When neutral antisite Cd on the Hg sublattice (site 3 of 3) in ordered Mg0.125Cd0.125Hg0.75Se [Amm2] (supercell size: 32 atoms, reference: pure elements) is calculated with r²SCAN, the E_f is -1.0 eV.

When BaTaO3 [Pm-3m] is calculated with HSE06, the calculated VBM–CBM gap is 0.0 eV.

When Fe3Ge [Pm-3m] is calculated with PBEsol+DMFT, the maximum long-time d-shell magnetic moment in the paramagnetic phase is 1.746 Bohr magnetons and the largest equal-time local magnetic moment of any d shell is 2.308 Bohr magnetons.

When a neutral Ti monovacancy (next to 2 Ag, 7 Al, 3 Cu and 4 Ti) in Ti4AgCu3Al4 [Amm2] (36 atoms/cell) is calculated with PBEsol, the density of states within about 0.4 eV of the Fermi energy is 0.834 states/eV per atom, the degree of spin polarisation around EF is -3.56 %, the total spin moment ms of the cell is 8.669 Bohr magnetons and the largest single-site spin moment (m_max) is 0.905 Bohr magnetons.

When a neutral Y monovacancy (next to 3 Te) in Y7Au2Te2 [Imm2] (33 atoms/cell) is calculated with TM, the density of states within about 0.4 eV of the Fermi energy is 1.001 states/eV per atom.

We ran PBEsol on the (010) surface plane of Cu2InSe2S [Cc] (17.6 Å thick) and found that its density of states within about 0.2 eV of the Fermi energy is 0.552 states/eV per atom.

We ran MS0 on Pt-site Zr in MgAgAs-type TiPtGe (1/8 substitution) and found that its total spin moment ms of the cell is 4 Bohr magnetons and its largest single-site spin moment (m_max) is 0.683 Bohr magnetons.

When the (001) surface plane of TiAl12 [Im-3] (7.6 Å thick) is calculated with LDA, the work function is 4.3 eV.

We ran PBEsol on neutral antisite Si on the Mn sublattice (next to 3 Mn and 5 Si) in Mn11Si5 [Pm-3m] (32 atoms/cell) (remark: doubtful) and found that its density of states within about 0.4 eV of the Fermi energy is 0.871 states/eV per atom, its degree of spin polarisation around EF is 45.69 %, its total spin moment ms of the cell is 6.883 Bohr magnetons and its largest single-site spin moment (m_max) is 2.151 Bohr magnetons.

We ran PBEsol on the (110) surface plane of MoRh2Al [P4/mmm] (4.0 Å thick) and found that its work function is 4.8 eV.

We ran LDA on Sn-site Bi (site 1 of 2) in YRu4Sn6 [I-42m] (1/18 substitution) and found that its density of states within about 0.4 eV of the Fermi energy is 0.524 states/eV per atom.

We ran PET-MAD-S 1.6 (machine-learned potential) on ScPdCuSn [F-43m] and found that its V/N is 17 A^3/atom.

We ran r2SCAN+SOC on Ga-site Pb (site 2 of 2) in In2GeGa2Te5 [Cm] (1/6 substitution) (remark: doubtful: it includes the strain energy of another functional's geometry) and found that its substitution energy is -0.2 eV.

When a neutral Se vacancy (site 1 of 4) in Mn3Se4Te2 [P3m1] (36-atom cell) is calculated with LDA, the density of states within about 0.4 eV of the Fermi energy is 0.438 states/eV per atom, the degree of spin polarisation around EF is 42.79 %, the total spin moment ms of the cell is 38.41 Bohr magnetons and the largest single-site spin moment (m_max) is 3.975 Bohr magnetons.

We ran r²SCAN on SrCo2Ga5 [Immm] and found that its enthalpy of formation is -0.3 eV atom⁻¹.

When neutral O in an interstitial position in Hf3CrAl2C2 [P3m1] (32 atoms/cell) is calculated with PBEsol+DMFT, the maximum long-time d-shell magnetic moment in the paramagnetic phase is 1.183 Bohr magnetons and the largest equal-time local magnetic moment of any d shell is 2.325 Bohr magnetons.